Calculated properties

[optB88-vdW//r2SCAN+rVV10] methylated amorphous SiO2 (a model of SiOCH), with 2.8 Si-CH3 and 1.4 OH per nm², carrying the product of O-H* + Mo(MeCp)(CO)2(NO) → O-Mo(CO)2(NO)* + MeCpH, reaction Mo(CO)2(NO)* + H2 → Mo(CO)(NO)(H2)* + CO, 1.45 nm² supercell (remark: not checked against measurements; a lower path may exist; one patch of a glass that a learned potential made; the slab may have a lower form): reaction barrier from the adsorbed state = 1.86 eV, transition-state energy relative to the separated reactants = 1.86 eV
[transition-state theory on HSE06-D3(BJ)//r2SCAN+rVV10] amorphous HfO2 with 6.7×10¹⁴ OH/cm², reaction O-H* + Hf(NMe2)4 → O-Hf(NMe2)3* + HNMe2 (Hf(NMe2)4 = tetrakis(dimethylamido)hafnium) at a full inhibitor layer of dichlorodimethylsilane (bound by SiMe2Cl2 + H* → SiC2H6Cl* + HCl; 3.3 per nm²), less one molecule per cell,, lateral cell area 1.19 nm², under 10 Pa of gas (remark: not checked against measurements; one patch of a glass that a learned potential made; the top may be a constrained point on the way into the layer; with estimated vibrations): base-10 logarithm of the per-site net rate in s⁻¹ at 150 °C, assuming no competing reactions = -3.0, base-10 logarithm of the per-site net rate in s⁻¹ at 250 °C, assuming no competing reactions = -3.7, base-10 logarithm of the per-site net rate in s⁻¹ at 350 °C, assuming no competing reactions = -4.2
[optB88-vdW//r2SCAN+rVV10] bare Ru(0001), reaction HfCp2Me2 → C12H15Hf* + H* (by C-H scission; HfCp2Me2 = bis(cyclopentadienyl)dimethylhafnium) at a full inhibitor layer of butanethiol (bound by BuSH → C4H9S* + ½ H2; 5.7 per nm²), less one molecule per cell,, 1.57 nm² cell (remark: not checked against measurements; the inhibitors move aside, over an unknown barrier): energy of the adsorbed products relative to the separated reactants = 0.58 eV
[optB88-vdW//r2SCAN+rVV10] bare TiN(100), reaction Y(MeCp)3 → C18H20Y* + H* (by C-H scission, with the H going to the surface's N; Y(MeCp)3 = tris(methylcyclopentadienyl)yttrium), 1.16 nm² cell (remark: not checked against measurements): energy of the adsorbed products relative to the separated reactants = -0.26 eV
[r2SCAN+rVV10] clean tungsten (110) surface, reaction HfCp2Cl2 → C10H9Cl2Hf* + H* (by C-H scission; HfCp2Cl2 = dichlorobis(cyclopentadienyl)hafnium) at a full inhibitor layer of aniline (bound by aniline → C6H6N* + ½ H2; 2.7 per nm²), less one molecule per cell,, 1.48 nm² supercell (remark: not checked against measurements): transition-state energy relative to the separated reactants = -0.78 eV, reaction barrier from the adsorbed state = 0.74 eV, change in transition-state energy due to the inhibitor (inhibited − uninhibited, most favorable site on each) = 1.55 eV, energy of the adsorbed products relative to the separated reactants = -1.68 eV
[transition-state theory on r2SCAN+rVV10] clean copper (111) surface, reaction C8H17S* + H2 → OctSH + H* at a full inhibitor layer of 1-octanethiol (bound by OctSH → C8H17S* + ½ H2; 6.1 per nm²), lateral cell area 1.48 nm², under 10 Pa of gas (remark: this method missed its lab check on layers' densities and losses; a higher saddle may lie on the way): base-10 logarithm of the per-site net rate in s⁻¹ at 150 °C, assuming no competing reactions = -18.3, base-10 logarithm of the per-site net rate in s⁻¹ at 250 °C, assuming no competing reactions = -12.9, base-10 logarithm of the per-site net rate in s⁻¹ at 350 °C, assuming no competing reactions = -9.2, base-10 logarithm of the per-site net rate in s⁻¹ at 450 °C, assuming no competing reactions = -6.6
[transition-state theory on optB88-vdW//r2SCAN+rVV10] a-Si3N4 with 4.3 NH2/nm² and 4.3 NH/nm², reaction [C8H17O3P]H* + HfCp(NMe2)3 → [C8H17O3P]Hf(C5H5)(NMe2)2* + HNMe2 (HfCp(NMe2)3 = (cyclopentadienyl)tris(dimethylamido)hafnium) at a full inhibitor layer of octylphosphonic acid (bound by OctPO3H2 + NH2* → PC8H18O3* + NH3; 4.3 per nm²), lateral cell area 1.16 nm², under 10 Pa of gas (remark: not checked against measurements; from a constrained structure, not a true saddle; its edge-sharing tetrahedra may be unusually reactive; one patch of a glass that a learned potential made; the slab has a lower form; with estimated vibrations): Arrhenius E_a of the reaction from the adsorbed state at 250 °C = 5.82 eV, log10 of the forward rate constant from the adsorbed state (s⁻¹) at 250 °C = -45.0, lg of the reactive collision probability at the surface at 250 °C = -56.7
[ωB97M-V//r2SCAN+rVV10] a-Al2O3 surface covered with fluorine at 7.2 atoms/nm², bis(ethylcyclopentadienyl)ruthenium adsorbed, 1.11 nm² supercell (remark: not checked against measurements; one patch of a glass that a learned potential made; the slab has a lower form): non-dissociative adsorption energy (negative if bound) = -1.31 eV